Nb2KO4F2 (P3221) by r2SCAN meta-GGA -> average volume per atom 14.3 Å^3/atom
Bi6TeO12 (P-1) by derived from AMSET without the carriers' screening of phonons (r2SCAN's bands fitted to HSE06's, with spin-orbit coupling), and from the phonons' Boltzmann equation (r2SCAN) -> ZT_max (n-type, T = 900 K, κph scaled from 300 K) 0.32
CdMgS2 (P-4m2) by r2SCAN meta-GGA -> volumetric mass density 3.48 g/cm3, energy above the lowest-energy combination of other phases 17 meV/atom, cohesive energy Ec 3.40 eV atom⁻¹
InBa11Sb2As7 (Iba2) by r2SCAN+rVV10 -> average volume per atom 34.8 Å^3/atom
ZnLu2S4 (Fd-3m) by r2SCAN+rVV10 with independent particles and HSE06's gap, where absorption reaches 1 per μm (remark: 1.51 eV above the gap) -> threshold energy hν for an absorption coefficient of 1 per micron 3.15 eV
Cu4Pt3IrAs (Amm2) by r2SCAN meta-GGA -> ΔEf -0.07 eV atom⁻¹
MgI2 (magnesium iodide) (P42/mnm) by G0W0 with spin-orbit coupling -> theoretical band gap 4.10 eV
PbAc2Se (R-3m) by r2SCAN+rVV10 -> average volume per atom 36.3 Å^3/atom
TaSn3Nd3PbO14 (P3121) by HSE06 hybrid DFT (remark: 4f levels left out) -> theoretical band gap 3.70 eV
SiP (silicon phosphide) (P42/m), temperature: 300, carriers: holes, doping: 19 by AMSET in r2SCAN -> AMSET hole drift mobility at room temperature 438 cm² V⁻¹ s⁻¹, thermoelectric power from AMSET for 10¹⁹ holes/cm³ at room temperature 226 μV/K, maximum p-type power factor at room temperature from AMSET 14.9 μW/(cm K²)
Be2PH (R-3m) by r2SCAN meta-GGA -> average volume per atom 12.1 Å^3/atom
AlBe6Sr4Si (10-12) (P-6m2) by r2SCAN+rVV10 -> surface energy σ 0.56 J m⁻²
WVYLiO6 (P42/n) by r2SCAN+U -> theoretical energy of the absorption threshold above the fundamental gap 0.17 eV, birefringence (λ = 589 nm) 0.232, n(589 nm) 2.66
PbPd (Pnma) by r2SCAN meta-GGA -> K0 87 GPa
MoMn6O12 (R-3) by r2SCAN meta-GGA -> ΔEf -2.03 eV atom⁻¹
Ca2Li3N2 (R-3m) by r2SCAN meta-GGA -> average volume per atom 16.4 Å^3/atom